Calculated properties

Crystal  System  Theory  Remark  Energy with respect to bulk wurtzite (P63mc) and gas-phase H2O at 0 K [meV per cation]  Energy of the crystal that it was cut from relative to the bulk wurtzite (P63mc) phase [meV per cation]
6-cation-layer (100) free-standing slab of GaN in the body-centred tetragonal (P42/mnm) phase  orientation referred to a 5.5 Å × 5.5 Å × 3.2 Å cell, 2×1 periodic cell, after adsorption of 4 H2O per 35 Å² on each face  PBEsol on r2SCAN+rVV10 geometries  not checked against measurements  -115.8  114.1